Computed values

* Li substituted at the W position in non-crystalline W2C, mean across local environments, one per site: r²SCAN (remark: not checked against measurements; a learned potential made the glass; only 1 site gave a value; sites were chosen for an easy hop of the host's atom) jump barrier into an adjacent tungsten vacancy 0.20 eV, difference in vacancy-mediated diffusion activation energy from W self-diffusion, taken as barrier difference less vacancy binding energy 0.28 eV